Calculated properties

Q: What does PBEsol ΔSCF on r2SCAN+rVV10 geometries give for an O atom (in C2H7HfO3Zn; bonded to H and Hf; accepting an H bond from O) of the adsorbed product of the step Hf-O-H* + ZnEt2 → Hf-O-ZnEt* + C2H6 (earlier: HfCl4 binds at O-H and loses Cl as HCl, then H2O replaces the grafted group's Cl with OH, releasing HCl (three times)) on α-cristobalite SiO2(101) with 4.9 single silanols per nm² (coverage 0.61 per nm²) (remark: not checked against measurements; the product may have lower forms)?
A: The O 1s CLS relative to O coordinated to 2 H in an isolated H₂O molecule is -2.15 eV.

Q: What does r²SCAN give for O segregated at the Σ7 (213̄0)[0001] symmetric tilt grain boundary in hcp Ru (most compressed Ru substitutional site, solute coverage 1/0.61 nm⁻²) (remark: this method missed its lab check; the solute relaxes over 1 Å off that site)?
A: The segregation energy relative to an interstitial site in bulk Ru (negative = favorable segregation) is -1.57 eV.

Task: estimate the PBEsol ΔSCF on r2SCAN geometries result for the C_O defect in ordered Hf₀.₅Zr₀.₅O₂ (space group Pc, no. 7) (polar orthorhombic phase, Hf and Zr in alternate (001) planes, charge -2, on the O site with 2 Hf at 2.12 to 2.24 Å and 2 Zr at 2.15 to 2.26 Å, atom: Zr with 1 C at 2.10 Å and 6 O at 2.11 to 2.32 Å, 2.1 Å from the defect) (remark: such values missed their lab check, which had only other elements).
Answer: binding-energy shift of the Zr 3d photoemission peak from its position in the defect-free material -1.51 eV

Q: What does HSE06 (partly with r2SCAN force constants) + T-matrix and Boltzmann transport give for a substitutional zinc impurity at the boron site in BN (space group F-43m, #216) (charge -1, defect conc. 1E20 cm-3, w/o free-carrier scattering) (remark: the same calculation in r2SCAN missed its lab check on dopants that give free carriers)?
A: The κ_lat at 300 K with the defects modeled as pure mass disorder is 389 W/mK.

Q: What does HSE06 on r2SCAN geometries give for an In atom (neighbours O at 2.06, 2.20, 2.20, 2.22 and 2.24 Å; nearest metal Zn at 3.39 Å; 5.4 Å from the defect) at an O vacancy (charge +1; the missing O was bonded to 1 In and 3 Zn; nearest metals In at 1.9 Å, Zn at 2.2 Å, Zn at 2.5 Å, Zn at 2.5 Å and In at 3.3 Å) in a-InZnO (In:Zn = 1:3) (remark: not checked against measurements; a learned potential made the glass; it may ionize in a larger cell; this method's Ga and In couplings were 30 to 70% too small in two measured radicals; the isotropic part lacks core polarization; this form is never the stable one in HSE06)?
A: The isotropic hyperfine parameter a for In-115 is 91.0 MHz, the ¹¹⁵In hyperfine coupling tensor principal component (smallest in magnitude) is 91.0 MHz, the ¹¹⁵In hyperfine interaction along the principal axis of second-strongest coupling is 91.0 MHz and the principal ¹¹⁵In hyperfine coupling constant of greatest magnitude is 92.0 MHz.

Task: estimate the BEEF-vdW on rescaled rev-vdW-DF2 geometries result for B in place of one Si atom in the top plane of the Mo/Si-terminated tetragonal MoSi2(110) surface (B relaxes off the site) (remark: the same calculation in rev-vdW-DF2 missed its lab check on pure metals).
Answer: formation energy of substitutional B at the Si site relative to BH₃(g) − 3/2 H₂(g) and Si(s) 0.25 eV and E_seg (vs. equivalent site 4.5 Å deep, negative when this site is preferred) -0.55 eV

Task: estimate the rev-vdW-DF2 result for CCHCHCO(a) → CCCHCO(a) + H(a) on the Mo(110) facet (remark: this method missed its lab check).
Answer: activation energy (Ea) relative to the adsorbed reactant state 1.09 eV

Task: estimate the r2SCAN+rVV10 result for the reaction Si2H6(g) + H* → SiH3* + SiH4(g) (exchange with a surface group; the molecule's Si atom gives one of its own H atoms to the leaving group, and takes the surface's) at a surface Si atom on H-covered Si(001)-2×1, strained by +3.0% in its plane (2.51 nm² cell).
Answer: transition-state interatomic distance of the Si–Si bond made in the reaction 3.29 angstrom, TS bond distance Si-H, shorter of the two bonds formed in the reaction 1.55 angstrom, TS bond distance Si-H, longer of the two bonds formed in the reaction 2.20 angstrom, transition-state interatomic distance of the Si–Si bond broken in the reaction 2.72 angstrom, TS bond length of the shorter of the two Si–H bonds that are cleaved 1.51 angstrom and TS bond length of the longer of the two Si–H bonds that are cleaved 1.82 angstrom

Q: What does DLPNO-CCSD(T)/CBS//B3LYP-D4 plus ωB97M-V/SMD solvation give for the reaction between CH₃COOH and Si(CH₃)₃(OSiH₃) in aqueous solution giving Si(CH₃)₃(OC(O)(CH₃)) and SiH₃(OH) (non-ionized species at 1 mol·L⁻¹ in pure water, solvent not modeled explicitly) (remark: checked against only a few measurements)?
A: The free-energy change ΔG from reactants to products at 25 °C is 19.9 kJ/mol.

Task: estimate the r²SCAN result for a Zn atom (bonded to 3 O; to 5 O without the defect; 2.46 Å from the defect) at an O vacancy (charge 0; the missing O was bonded to 1 In, 2 Ga and 1 Zn; nearest metals In at 1.4 Å, Ga at 1.8 Å, Zn at 2.5 Å, Ga at 2.5 Å and Ga at 3.5 Å) in In-Ga-Zn oxide (amorphous, 1:2:1 metal atomic ratio) (remark: not checked against measurements; a learned potential made the glass; with the core hole its sign may differ).
Answer: initial-state Zn 1s core-level binding energy shift relative to the Zn average in the defect-free film 0.73 eV and change in the atom's initial-state Zn 1s binding energy on introducing the defect 0.85 eV

Task: estimate the ωB97M-V//ωB97X-D3(BJ) result for gaseous RhH⁻ (anion of: rhodium monohydride).
Answer: 2S+1 (ground state) 2

Task: estimate the rev-vdW-DF2//r2SCAN+rVV10 result for tetrakis(dimethylamido)molybdenum adsorbed on pristine Cu(111) (cell footprint 0.88 nm²) (remark: this method missed its lab check on desorption; crowded by its periodic images).
Answer: molecular E_ads, negative for exothermic adsorption -1.20 eV